According to r2SCAN meta-GGA, Pd<sub>2</sub>Pt<sub>7</sub>AuAg (#8) (biaxial ε<sub>∥</sub> = +1%, (010) plane) has a unit cell dimension a of 14.55 Å, a unit-cell edge length b of 3.851 Å, a c-axis lattice parameter of 6.337 Å, a mass density of 18.18 g cm⁻³, an average distance from each atom to its closest neighbor of 2.753 Å and a shortest center-to-vertex distance in the Pt coordination polyhedron of 2.729 Å. According to BEEF-vdW, BaSrNb<sub>4</sub>O<sub>12</sub> (#10) (biaxial ε<sub>∥</sub> = +1.2%, (100) plane) (remark: doubtful) has a m<sub>h</sub>* (harmonic average over directions) of 1.859 mₑ. According to HSE06 hybrid DFT, Ru<sub>2</sub>AgCu<sub>3</sub> (#38) ([001] axis strained uniaxially by -1.5%) has an electronic density of states near the Fermi level (within about 0.2 eV) of 0.620 states/eV per atom, a strain energy per atom of 1.558 meV/atom and a uniaxial tensile stress (negative in compression) of -2.375 GPa. At the DFT-LDA level, Ag<sub>2</sub>CoI<sub>4</sub> (#111) (up-up-down magnetic order) shows a magnetization M of 0.1 μB/atom.